Sb4 Se7 Sn1 (P-3m1); r2SCAN+rVV10; rms displacement along one axis at 298 K (Sn): 0.129 Å; rms displacement along one axis at 298 K (Sb): 0.140 Å; rms displacement along one axis at 298 K (Se): 0.119 Å
SrLaAgTe2Se (Cmcm); r2SCAN+rVV10; rms displacement along one axis at 298 K (Ag): 0.128 Å; rms displacement along one axis at 298 K (Sr): 0.124 Å; rms displacement along one axis at 298 K (La): 0.096 Å; rms displacement along one axis at 298 K (Te): 0.104 Å; rms displacement along one axis at 298 K (Se): 0.100 Å
B2 Ba1 O6 Rh1 (R-3); r²SCAN; rms displacement along one axis at 298 K (Ba): 0.093 Å; rms displacement along one axis at 298 K (Rh): 0.064 Å; rms displacement along one axis at 298 K (B): 0.078 Å; rms displacement along one axis at 298 K (O): 0.099 Å
Ga1 In1 Te4 Zn1 (I-4); r2SCAN+rVV10; rms displacement along one axis at 298 K (Zn): 0.129 Å; rms displacement along one axis at 298 K (In): 0.120 Å; rms displacement along one axis at 298 K (Ga): 0.116 Å; rms displacement along one axis at 298 K (Te): 0.113 Å